Simulation summary

amorphous gallium zinc oxide with an atomic Ga:Zn ratio of 5:1, O atom (bonded to 3 Ga at 1.85 to 1.92 Å), defect-free, melt-quenched sample 6 / LAK on r²SCAN geometries (remark: such values missed their lab check; a learned potential made the glass) / quadrupole coupling C_Q of ¹⁷O: 5.12 MHz
InGaZnO4 (amorphous, low density, 4.75 g/cm³), O atom (bonded to 1 In, 1 Ga and 1 Zn; 2.64 Å from the defect) at an O vacancy with one H 4.1 Å away (charge +1; as H on metal; the missing O was bonded to 2 Ga and 1 Zn; the metals nearest to the vacant site are Zn at 2.0 Å, Ga at 2.5 Å, Ga at 3.3 Å, In at 3.6 Å and In at 3.7 Å) / HSE06 on r²SCAN geometries (remark: such values missed their lab check; a learned potential made the glass; includes a lasting rearrangement of the glass) / quadrupole coupling C_Q of ¹⁷O: 5.58 MHz
amorphous gallium zinc oxide with an atomic Ga:Zn ratio of 1:1, O atom (bonded to 2 Ga and 1 Zn; to 2 Ga and 2 Zn without the defect; 2.86 Å from the defect) at an O vacancy holding two H (charge 0; as two H on metals; the missing O was bonded to 2 Ga and 1 Zn; nearest metals Ga at 1.7 Å, Ga at 2.9 Å, Ga at 3.1 Å, Zn at 3.6 Å and Ga at 3.7 Å) / HSE06 on r²SCAN geometries (remark: such values missed their lab check; a learned potential made the glass; includes a lasting rearrangement of the glass) / quadrupole coupling C_Q of ¹⁷O: -3.00 MHz
amorphous In-Ga oxide (In:Ga = 1:2), O atom (bonded to 1 In and 2 Ga; 3.84 Å from the defect) (the higher in coupling of 2 such) at an O vacancy (charge +2; the missing O was bonded to 1 In and 2 Ga; nearest metals Ga at 2.0 Å, Ga at 2.1 Å, In at 2.2 Å, Ga at 3.3 Å and Ga at 3.5 Å) / LAK on r²SCAN geometries (remark: such values missed their lab check; a learned potential made the glass) / quadrupole coupling C_Q of ¹⁷O: 3.83 MHz
amorphous indium zinc oxide with an atomic In:Zn ratio of 1:2, O atom (bonded to 2 In and 2 Zn; to 3 In and 2 Zn without the defect; 3.07 Å from the defect) at an O vacancy (charge 0; the missing O was bonded to 2 In and 1 Zn; nearest metals In at 1.6 Å, Zn at 1.6 Å, In at 2.1 Å, Zn at 2.9 Å and Zn at 3.2 Å) / LAK on r²SCAN geometries (remark: such values missed their lab check; a learned potential made the glass) / quadrupole coupling C_Q of ¹⁷O: -1.93 MHz
amorphous multicomponent oxide with In, Ga and Zn cations in a mole ratio of 3:1:1, O atom (bonded to 2 Ga and 1 Zn; 2.77 Å from the defect) at an O vacancy holding two H (charge 0; as two H on metals; the missing O was bonded to 4 In; nearest metals In at 2.1 Å, In at 2.2 Å, In at 2.4 Å, In at 2.6 Å and In at 3.8 Å) / HSE06 on r²SCAN geometries (remark: such values missed their lab check; a learned potential made the glass; the structure isn't a minimum in HSE06) / quadrupole coupling C_Q of ¹⁷O: 4.08 MHz
amorphous indium zinc oxide with an atomic In:Zn ratio of 2:1, O atom (bonded to 1 In and 3 Zn; 1.90 Å from the defect) at interstitial H (charge +1; as a hydroxyl; nearest metals Zn at 2.4 Å, Zn at 2.5 Å, In at 2.6 Å, Zn at 2.6 Å and Zn at 3.0 Å) / LAK on r²SCAN geometries (remark: such values missed their lab check; a learned potential made the glass) / quadrupole coupling C_Q of ¹⁷O: 2.01 MHz
amorphous In-Ga-Zn oxide (In:Ga:Zn = 1:3:6), O atom (bonded to 3 In and 1 Zn; 3.42 Å from the defect) at interstitial H (charge -1; as H on metal; nearest metals Zn at 1.6 Å, Zn at 1.8 Å, Ga at 2.5 Å, Zn at 3.1 Å and In at 3.2 Å) / HSE06 on r²SCAN geometries (remark: such values missed their lab check; a learned potential made the glass; usually not the lowest form at this charge) / quadrupole coupling C_Q of ¹⁷O: 4.15 MHz